| Compound | Symmetry | System | Functional | Remark | Result |
|---|---|---|---|---|---|
| ClLi | No. 216 | (110) surface plane, 7.7-Å-thick slab | HSE06 hybrid DFT | - | surface energy 0.22 J/m^2 |
| O3SnZn | No. 160 | isolated sheet, 1 layer thick | rev-vdW-DF2 | - | ΔEf -1.51 eV per atom |
| AsCaMg2Sb | No. 156 | (11-20) surface plane, 9.0-Å-thick slab | DFT (PBEsol) | - | EA 3.27 eV |
| Al3Rh4Ti | No. 123 | neutral antisite Ti on the Al sublattice (Ti_Al) (site 2 of 3), 32-atom host supercell | r2SCAN meta-GGA | - | DOS within ~0.4 eV of EF 0.583 states/eV per atom |
| Cr4V5 | No. 139 | (110) surface plane, 6.1-Å-thick slab | DFT-LDA | doubtful: it includes the strain energy of another functional's geometry | surface energy 3.34 J/m^2 |
| La6NiSn2 | Fm-3m | (111) surface, 5.9 Å film | r2SCAN meta-GGA | - | avg. NN distance rNN 2.856 angstrom; film thickness (nucleus to nucleus) 2.896 angstrom; shortest interatomic contact 2.710 angstrom |
| In2S3 | Cm | - | r2SCAN+D3(BJ) | doubtful | me* 0.42 m_e |
| IrMgSc2 | No. 225 | (110) surface plane, 4.7-Å-thick slab | DFT (PBEsol) | - | surface energy 1.24 J/m^2 |
| ordered MgS0.25Te0.75 | No. 25 | neutral antisite Te on the S sublattice (Te_S), 32-atom supercell, elemental reference states | DFT-LDA | - | E_f 1.29 eV |
| LiO3 | No. 44 | (100) surface plane, 4.1-Å-thick slab | r2SCAN+rVV10 | - | DOS within ~0.2 eV of EF 0.660 states/eV per atom |
| CaPtSb | No. 62 | - | DFT (PBEsol) | - | DOS within ~0.4 eV of EF 0.383 states/eV per atom |
| BiO2SeY | No. 63 | - | SevenNet-l3i5 (machine-learned potential) | - | mean atomic volume 18.8 Å^3/atom |
| Al2O3 | No. 36 | (100) surface plane, 9.7-Å-thick slab | DFT (PBEsol) | - | E_vac − E_VBM 8.62 eV |
| C3MnSc3 | No. 63 | - | PET-OMat-S (machine-learned potential) | - | ΔEf -0.51 eV per atom |
| CoAsP | P21/c | - | TPSS | doubtful | hole effective mass (harmonic mean over directions) 0.444 m_e |
| Ag2Br4Pb | No. 12 | (110) surface plane, 12.7-Å-thick slab | HSE06 hybrid DFT | - | EA 3.31 eV |
| La2O6ScTi | No. 14 | - | WC | - | DOS within ~0.4 eV of EF 0.322 states/eV per atom; spin polarisation near the Fermi level 72.52 %; maximum local spin moment 0.680 Bohr magnetons |
| Ba2NH | R3m | O substituting for N, 1 in 7 | r2SCAN meta-GGA | - | ΔE_sub -3.42 eV |
| BaGa2In2 | No. 139 | (100) surface plane, 7.1-Å-thick slab | DFT (PBEsol) | - | DOS within ~0.2 eV of EF 0.663 states/eV per atom |
| BaPd2Sb2Zr | No. 164 | (11-20) surface plane, 9.1-Å-thick slab | HSE06 hybrid DFT | - | E_vac − E_VBM 3.67 eV |
| Hf5In2 | - | thin (100)-oriented layer, ~13 Å thick ({211} of the parent cubic lattice) | HSE06 hybrid DFT | - | E_vac − EF 3.68 eV |
| Al2Mg2Se5 | No. 164 | Zn incorporated on the Al sublattice (Zn_Al), 1 out of 8 | MACE-MPA-0+D3(BJ) (machine-learned potential) | - | ΔE_sub 0.83 eV |
| Au2Mg4Pd | No. 166 | (0001) surface plane, 14.6-Å-thick slab | DFT-LDA | - | E_vac − EF 3.66 eV |
| Al6AuBa | No. 123 | neutral missing Al atom (V_Al) (5-fold site), 32-atom host supercell | r2SCAN meta-GGA | - | mean radial displacement of the defect's first coordination shell (positive outward) -0.051 angstrom; maximum host-atom displacement 0.088 angstrom |
| BaYCuNiO5 | P4mm | - | r2SCAN meta-GGA | - | cell length a 3.837 angstrom; lattice constant c 7.419 angstrom |
| NbRu4Ti3 | No. 123 | - | r2SCAN meta-GGA | - | DOS within ~0.2 eV of EF 0.404 states/eV per atom |
| BiInTe3 | No. 11 | - | DFT-LDA | - | computed bandgap energy 0.25 eV |
| ZrNiSi | I4/mmm | (001) surface, 19.4 Å film | r2SCAN meta-GGA | - | E_vac − EF 2.98 eV |
| Zn4Te3S | P-43m | - | DFT (PBEsol) | doubtful | average high-frequency dielectric constant 8.542; static refractive index n(0) averaged over directions 2.923 |
| Ir2TaTi | No. 123 | (110) surface plane, 4.1-Å-thick slab | HSE06 hybrid DFT | - | DOS within ~0.2 eV of EF 0.810 states/eV per atom |
| Cu2In4Sr3 | No. 12 | (110) surface plane, 12.9-Å-thick slab | HSE06 hybrid DFT | doubtful: the cells may differ in a second way, such as a distortion that only some of them made, so their differences needn't come from the stated change | E_vac − EF 3.30 eV |
| ordered Hf0.5Ti0.5I3 | No. 162 | neutral missing I atom (V_I), 24-atom supercell, elemental reference states | r2SCAN meta-GGA | doubtful: it includes the strain energy of another functional's geometry | E_f 2.21 eV |